With GGA-PBEsol, we obtain for Sr4PtPd [C2/m] an average distance from the Sr site to its 3 nearest neighbors of 2.975 angstrom.